Simulation summary

[r2SCAN+SOC] HfPTe (C2/m), V(Hf)⁰ defect, 30 atoms/cell: average DOS within approximately ±0.4 eV of the Fermi level = 0.312 states/eV per atom
[SevenNet-l3i5 (machine-learned potential)] ordered Mn8Si0.5Ge0.5 (C2/m): shear sound speed (polycrystalline) = 2.823 km s⁻¹, elastic-constant Debye temperature TD = 423.8 K
[r2SCAN meta-GGA] ordered Cd0.25Zn0.75Se (Cm), In(Cd) defect, 1 in every 4 substituted: unit cell dimension a = 15.25 angstrom, lattice parameter b = 4.081 angstrom, lattice parameter c = 7.126 angstrom, mean dopant–neighbour distance over the 4 closest atoms = 2.683 angstrom, change in average atomic volume = 1.190 %
[HSE06 hybrid DFT] ordered Ta0.5Nb0.5W2 (P-3m1), (11-20) surface, 4.5 Å thick film: theoretical VBM–CBM gap = 0.0 eV
[HLE17] Co2Si3 (P-3m1), (0001) surface, 4.6 Å thick film (remark: doubtful: a missing or small moment may come from starting with too little spin, or none): E_vac − EF = 5.8 eV
[DFT-LDA] AlNbO4 (P2/c), (001) surface, 9.7 Å thick film: ionization potential = 7.1 eV
[vdW-DF2] Ag3SiTe4 (I-42m), As(Si) defect, 1 in every 5 substituted: average DOS within approximately ±0.4 eV of the Fermi level = 0.507 states/eV per atom
[DFT (PBEsol)] NbMnCoGa, (110) film, about 10 Å thick, with Ni for the outermost Co: average DOS within approximately ±0.2 eV of the Fermi level = 0.730 states/eV per atom, spin polarization near EF = -39.28 %, maximum local spin moment = 2.775 μ_B
[r2SCAN meta-GGA] Sr2Ag4ZnAl3 (P-4m2), V(Al)⁰ defect (5-fold site), 40 atoms/cell: mean outward NN displacement Δr around the defect = 0.037 angstrom, largest displacement of a host atom = 0.597 angstrom
[HSE06 hybrid DFT] Ta2Mo3CrC6 (P3m1), V(Ta)⁰ defect (site 1 of 2), 48-atom host supercell, chemical potentials taken from the elemental phases (remark: doubtful: it includes the strain energy of another functional's geometry): E_form = 4.8 eV
[TASK] AgInSeTe (Cc), (010) surface, 13.3 Å film: electron affinity (EA) = 3.9 eV
[r2SCAN-L] epsilon-TaN (P-62m), Bi(Ta) defect (6-fold site), 1 in every 18 substituted: average DOS within approximately ±0.4 eV of the Fermi level = 0.145 states/eV per atom
[DFT-LDA] TiMoSiC3 (P3m1), V(Ti)⁰ defect (site 2 of 2), 48 atoms/cell: average DOS within approximately ±0.4 eV of the Fermi level = 0.252 states/eV per atom
[HSE12] IrSb2 (P21/c), (010) surface, 13.1 Å film: electron affinity (EA) = 4.6 eV
[HSE06 hybrid DFT] BaIrAs2 (Cmcm), (001) surface, 6.8 Å thick film (remark: doubtful: it includes the strain energy of another functional's geometry): surface energy σ = 0.8 J m⁻²
[r2SCAN meta-GGA] Ta2O3 (R-3): me* = 1.77 m_e
[OFR2] ordered FeCo2Si1.5Ge0.5 (Pmm2): average DOS within approximately ±0.4 eV of the Fermi level = 0.714 states/eV per atom, spin polarization near EF = -22.68 %, maximum local spin moment = 2.137 μ_B
[r2SCAN meta-GGA] Ti4Ir3 (P63/m): unit cell dimension a = 7.519 angstrom, lattice parameter c = 4.433 angstrom
[AM05] orthorhombic inverse perovskite Sr3SiO, (001) surface, 7.0 Å thick film: ionization potential = 0.7 eV
[HSE06 hybrid DFT] TiZnBi (I4/mmm), (100) surface, 12.5 Å thick film: average DOS within approximately ±0.2 eV of the Fermi level = 0.469 states/eV per atom
[DFT (PBEsol)] Co4RhNiAl6 (Imm2): volume = 12 Å3/atom
[SG4] LiMgCl2Br (P21/m), (001) surface, 9.0 Å film: surface energy σ = 0.2 J m⁻²
[r2SCAN meta-GGA] defect chalcopyrite HgAl2S4, Ge(Al) defect (site 2 of 2), 1 in every 16 substituted: ΔE_sub = 3.5 eV
[DFT (PBEsol)] Ca2PdAu, (010) film, about 9 Å thick (on the ordered crystal's own axes), with Pt for the outermost Au: E_vac − EF = 3.2 eV
[HSE06 hybrid DFT] FeCo5Ga6 (Immm), (001) surface, 18.1 Å thick film: theoretical VBM–CBM gap = 0.0 eV
[r2SCAN meta-GGA] Y2AuZn3Ga4 (P-4m2): average DOS within approximately ±0.4 eV of the Fermi level = 0.297 states/eV per atom
[rVV10] TaMoS2Te2 (Pm), sheet, 3 layers (remark: doubtful): E_vac − EF = 4.9 eV
[DFT (PBEsol)] LaTiNi2Ge2 (P-3m1), (11-20) surface, 6.1 Å thick film: average DOS within approximately ±0.2 eV of the Fermi level = 1.074 states/eV per atom
[r2SCAN meta-GGA] SnPt3SSe7 (P3m1), V(Se)⁰ defect (site 5 of 7), 48 atoms/cell: average DOS within approximately ±0.4 eV of the Fermi level = 0.194 states/eV per atom
[HSE06 hybrid DFT] Al7P2AsSb4 (R3m), Si substituting for Sb (site 1 of 4), 1 in 16 (remark: doubtful: it includes the strain energy of another functional's geometry): ΔE_sub = 1.2 eV
[r2SCAN meta-GGA] Ti3Cu2Al4 (C2/m), (001) surface, 6.8 Å thick film: surface energy σ = 1.8 J m⁻²
[DFT (PBEsol)] CsRhSe2 (R-3m): volume = 25 Å3/atom